First-principles data

The band of the C-H stretch of CH2 bonded to C and three Ru (the lower in wavenumber of 2 such; one mode per cell) at the reacting site before the step Et* + H* → C2H6 (earlier: C2H6 dissociates at a bond to H) on Ru(0001) with no preadsorbed species (1.0 nm² per periodic cell) was studied in r2SCAN+rVV10 (remark: not checked against measurements), where its absolute IR intensity A per cell (E-field perpendicular to the surface) equals 4.0 km/mol. (2,4-dimethylpentadienyl)(ethylcyclopentadienyl)ruthenium adsorbed on a full inhibitor layer of acetylacetone (enol) (bound by Hacac → C5H7O2* + ½ H2; 3.4 per nm²) on clean (100) surface of TiN (in-plane cell area 1.78 nm²) was studied in transition-state theory on optB88-vdW//r2SCAN+rVV10 (remark: not checked against measurements; its electronic state is in doubt; with estimated vibrations), where its log10 of the rate coefficient for molecular desorption in s⁻¹ at 150 °C equals 11.2 and its log10 of the rate coefficient for molecular desorption in s⁻¹ at 250 °C equals 12.7. Within HSE06 on r2SCAN geometries, a Zn atom (bonded to 4 O at 1.97 to 2.05 Å) in non-crystalline InGaZnO4 formed by cooling at 3 kelvin per picosecond (defect-free, melt-quenched sample 3) (remark: such values missed their lab check; a learned potential made the glass) is found to have a C_Q (e²qQ/h) of ⁶⁷Zn of -17.8 MHz. Within ωB97M-V//r2SCAN+rVV10, the reaction O-[C6H11]* + Hf(NMe2)4 → O-Hf(NMe2)3* + [C6H11]NMe2 (Hf(NMe2)4 = tetrakis(dimethylamido)hafnium) at a full inhibitor layer of 3-hexyne (bound by hexyne + H* → C6H11*; 2.5 per nm²), less one molecule per cell, on amorphous HfO2 with 6.7 OH per 100 Å² of surface (in-plane cell area 1.19 nm²) (remark: not checked against measurements; one patch of a glass that a learned potential made; the separated products may be too high) is found to have an overall reaction energy, separated reactants to separated products of -1.07 eV. Within r2SCAN with HSE06 band edges, an arsenic dopant on an oxygen site in sinoite (disilicon dinitride oxide) (remark: such peaks were too low in GaN; this method missed its lab check on levels) is found to have a luminescence peak if a centre of charge 0 captures an electron radiatively of 2.44 eV. A free-standing 1.07 nm thick (001) film of TiSi2 (Fddd) (with a the shortest axis and c the longest, 5 atomic layers, with 5.1 N atoms/nm² adsorbed in an ordered layer on the top face, 300 K, current along [1-10], by projection on atomic spheres) was studied in r2SCAN, where its relative contribution of adsorbed nitrogen to the ballistic conductance equals 1.1 %, its layer-resolved ballistic conductance fraction (layer 1 from the top, mixed Ti–Si plane) equals 27.7 %, its layer-resolved ballistic conductance fraction (layer 2 from the top, mixed Ti–Si plane) equals 18.7 %, its layer-resolved ballistic conductance fraction (layer 3 from the top, mixed Ti–Si plane) equals 16.3 %, its layer-resolved ballistic conductance fraction (layer 4 from the top, mixed Ti–Si plane) equals 13.5 % and its layer-resolved ballistic conductance fraction (layer 5 from the top, mixed Ti–Si plane) equals 22.6 %. Al(CH3)I2 adsorbed on the Cu(111) surface was studied in RPBE//rev-vdW-DF2 (remark: the same calculation in rev-vdW-DF2 missed its lab check on binding energies), where its adsorption Gibbs free energy ΔG_ads(T, p) at T = 200 °C and p = 10 Pa, harmonic approximation equals 0.47 eV, its adsorption Gibbs free energy ΔG_ads(T, p) at T = 300 °C and p = 10 Pa, harmonic approximation equals 0.73 eV and its adsorption Gibbs free energy ΔG_ads(T, p) at T = 400 °C and p = 10 Pa, harmonic approximation equals 0.99 eV. A Zn atom (bonded to 4 O; 3.90 Å from the defect) at an O vacancy (charge 0; the missing O was bonded to 1 Ga and 3 Zn; nearest metals Ga at 1.4 Å, Zn at 1.7 Å, Zn at 2.0 Å, Zn at 2.2 Å and In at 2.9 Å) in a-InGaZnO (In:Ga:Zn = 1:1:2) was studied in r2SCAN (remark: not checked against measurements; a learned potential made the glass; with the core hole its sign may differ), where its Zn 1s binding energy shift in the initial-state approximation, relative to the Zn mean in the pristine film equals 0.06 eV and its ΔEB(Zn 1s, initial state) with respect to the same site in the defect-free cell equals -0.06 eV. the ligand redistribution Al(CH3)2Cl(g) + SiH2Cl2(g) → AlH(CH3)Cl(g) + SiHCl2CH3(g) was studied in transition-state theory with Eckart tunneling on PW6B95-D3(BJ)//ωB97X-D3(BJ) (remark: not checked against measurements), where its log10(k∞/cm³ molecule⁻¹ s⁻¹) at 100 °C equals -26.1, its log10(k∞/cm³ molecule⁻¹ s⁻¹) at 200 °C equals -23.9, its log10(k∞/cm³ molecule⁻¹ s⁻¹) at 300 °C equals -22.5 and its log10(k∞/cm³ molecule⁻¹ s⁻¹) at 400 °C equals -21.4. Within r2SCAN with HSE06 band edges + a polaron self-interaction correction, a chlorine dopant on an oxygen site in polar orthorhombic zirconium(IV) oxide (occupying 4a, 3 Zr + 1 O coordination at an average 2.23 Å, most favourable growth limit (Cl at -2.72 eV, O at -5.37 eV relative to the elements)) (remark: not converged with the cell's size; not checked against measurements) is found to have a formation energy at the VBM for charge state 0 of 2.86 eV. Within optB88-vdW//rev-vdW-DF2, cyclo[C(CC)CCHCHCH] adsorbed on Al/Ni-terminated NiAl(110) (remark: the same calculation in rev-vdW-DF2 missed its lab check) is found to have a formation energy referenced to gas-phase CH4 and H2 of 9.55 eV. Mo(CH3C(CH2)(CH3)N)((CH3)3CN)(N(CH3)2)2 adsorbed on Mo(110) was studied in RPBE//rev-vdW-DF2 (remark: the same calculation in rev-vdW-DF2 missed its lab check; some starts fell apart, so it may be short-lived), where its formation energy referenced to solid Mo and gas-phase CH4, NH3 and H2 equals 13.10 eV.